Crystal, Space group, System, Theory, Remark, Electron effective mass m* [m_e]
Ag2HgGeSe3Te, Cm, -, HSE, -, 0.07
trigonal rubidium lithium aluminum hydride Rb2LiAlH6, "P-3m1, No. 164", -, WC, -, 0.44
monoclinic MgPbSSe, "C2/m, No. 12", -, GAM, doubtful, 0.34
hexagonal LiBrF2, "P6_3/mmc, No. 194", -, r2SCAN+D3(BJ), -, 0.83
MgCdZn4Te6, Pmm2, -, r²SCAN, -, 0.12
trigonal Cd2MgSTe2, "P3m1, No. 156", -, PBEsol+D3(BJ), -, 0.12
cubic sodium molybdenum indium fluoride NaMoIn2F6, "Fm-3m, No. 225", -, GGA-PBEsol, -, 0.43
monoclinic Li2HgSiS3Se, "Cm, No. 8", -, r²SCAN, -, 0.24
monoclinic Ag2CdGeS2Se2, "C2, No. 5", -, r²SCAN, -, 0.11
rhombohedral barium scandium oxide Ba3Sc4O9, "R-3, No. 148", -, r²SCAN, -, 1.81
monoclinic La2Pt2IBr, "C2/m, No. 12", -, r2SCAN+D3(BJ)-ATM, doubtful, 1.98
monoclinic Sr2Ca4TeSe4S, "C2, No. 5", -, mTASK, doubtful, 0.41
rhombohedral magnesium zinc oxide MgZnO2, "R3m, No. 160", biaxially strained by -2% in the (0001) plane, GLLB-SC, -, 0.34
rhombohedral tin hafnium oxide SnHfO3, "R3m, No. 160", -, r²SCAN, -, 0.39
orthorhombic cadmium aluminum indium oxide CdAlInO4, "Imma, No. 74", -, r2SCAN+D3(BJ), -, 0.26
orthorhombic Rb3K3Hg3Te2Se, "Imm2, No. 44", -, BEEF-vdW, doubtful, 0.43